{"formula": "bixbyite Y2O3", "case": "Y monovacancy (V_Y), charge +1, spin 1, on the Y site with 6 O at a mean 2.28 Å, about C1 symmetry, nucleus: Y with 6 O at 2.17 to 2.40 Å, 2.4 Å from the atom with the most spin", "xc": "DD-PBE0 on HSE06 geometries", "remark": "the state is in doubt; the isotropic part lacks core polarization", "⁸⁹Y Fermi contact coupling a_iso [MHz]": 1.81, "A_dip(⁸⁹Y) (A∥ = A_iso + 2A_dip) [MHz]": -0.29}